Formula; System; Functional; Charge on the ruthenium centre in the product by Hirshfeld partitioning [e]
gas-phase oxidative addition Ru(cod)(CO)2 + CH3CH2I → Ru(C2H5)(cod)I(CO)2; cod: 1,5-cyclooctadiene; ωB97X-D3(BJ); 0.32